- clean amorphous HfO2 surface, surface O atom (bonded to 3 Hf, and to Hf of the adsorbate; 1.2 Å below the adsorbate-free surface's top heavy atom) beside reacted HfCl4 (split into Cl3Hf (on Hf and O) and Cl (on Hf)), coverage 0.84 per nm²: PBEsol ΔSCF on r2SCAN+rVV10 geometries (remark: its lab check passed, but had no case like this; one small patch, and a learned potential made the glass; other products may be lower) O 1s BE (vs. E_vac of the adsorbate-free surface, one-point calibration to experiment) 536.13 eV, O 1s relative binding energy (substrate line set to zero) 0.35 eV